Crystal  Symmetry  Case  Functional  Remark  Result
Ge(110), with one H on each top Ge atom  -  etch step H(g) → H (on the site's own Ge), with the surface's Ge-Ge parted (the first reaction of H• near the Ge-Ge chain bond of (*Ge)(*GeH)2GeH), 1.36 nm² cell  r2SCAN+rVV10  -  r(Ge–H) (newly formed bond, product) 1.54 Å
vitreous SrTiO3  -  reaction Sr-O + HCl → Sr-Cl + H-O of one molecule with one Sr-O bond, site: one bond selected for low TS energy, length: 2.48 Å, attacked Sr neighbours: 7 O, leaving O neighbours: 1 Ti + 3 Sr, angles to the bond at O: 96°, 98°, 156°  r2SCAN+rVV10  a learned potential made the glass; other bonds change too; the molecule falls apart with no barrier; the attacked bond doesn't fully break  ΔZPE of reaction (vs. free molecule + bare glass) 0.14 eV
ordered Hf0.5Zr0.5O2  Pc, #7  defect pair of substitutional N on the O site and substitutional Ta on the Hf site, polar orthorhombic phase, Hf and Zr in alternate (001) planes, charge -1, spin 1/2, on the O site with 2 Hf and 2 Zr at a mean 2.19 Å, about C1 symmetry, nucleus: Ta with 1 N at 2.03 Å and 6 O at 2.06 to 2.35 Å, part of the defect and with the most spin  r2SCAN on HSE06 geometries  -  Voronoi spin population of the atom 0.591 electrons
hexagonal GeO2  -  substitutional Ti on the Ge site, charge +1, spin 1/2, about C1 symmetry, nucleus: Ge with 4 O at 1.73 to 1.76 Å, 4.36 Å from the atom with the most spin  hybrid DFT (HSE06)  a lower, rearranged state exists; the isotropic part lacks core polarization  smallest-magnitude principal value of the ⁷³Ge hyperfine tensor 0.79 MHz; ⁷³Ge hyperfine principal value A_2 (ordered by magnitude) 0.84 MHz; ⁷³Ge principal hyperfine coupling constant (largest in magnitude) 0.85 MHz
GaP  F-43m, #216  In-on-Ga substitution at the P-core perfect 60° dislocation, Burgers vector 1/2⟨110⟩, line along ⟨110⟩, glide plane (111), core structure: glide set, with a 5/7 ring and a single period, one defect per 15.4 Å of line  HSE06 on r2SCAN geometries  the same calculation in r2SCAN missed its lab check in Si  segregation energy to the dislocation with E_F at VBM + 0.68 eV, sign chosen so that positive means attraction 0.54 eV; segregation energy to the dislocation with E_F at VBM + 1.51 eV, sign chosen so that positive means attraction 0.54 eV
AsGa  F-43m, #216  interstitial Cu atom at the As-type core of a perfect 60-degree dislocation, Burgers vector 1/2⟨110⟩, line along ⟨110⟩, glide plane (111), core structure: glide set, with a 5/7 ring and a single period, one defect per 16.0 Å of line  HSE06 on r2SCAN geometries  the same calculation in r2SCAN missed its lab check in Si; includes the potential of a charged line, which depends on the cell  segregation energy to the dislocation with E_F at VBM + 0.17 eV, sign chosen so that positive means attraction 1.20 eV; segregation energy to the dislocation with E_F at VBM + 1.08 eV, sign chosen so that positive means attraction 1.20 eV
cluster of 6 ruthenium atoms on a silanized, (101)-oriented α-cristobalite SiO2 substrate with 2.4 trimethylsilyloxy and 2.4 OH groups per square nanometre  -  lowest-energy structure found, unreacted with the surface  DFT (PBEsol)  the same calculation in r2SCAN+rVV10 missed its lab check; may include a change of the surface itself; an atom lies within the surface  excess energy per atom relative to the bulk metal 3.19 eV; energy released per atom on forming the adsorbed cluster from free gas-phase atoms (positive if exothermic) 4.57 eV
reaction CH3* → CH2* + H* on Si-terminated MnP-type RhSi(011) (axes b < a < c) precovered with 8.8 CH3 per nm²  -  in-plane cell area 1.58 nm²  RPBE//rev-vdW-DF2  the layer has a lower arrangement that the search missed; counts from the reactant's rearranged layer; the search may have missed a lower arrangement of the layer  change in transition-state energy from the clean surface, with both energies relative to the gas 1.08 eV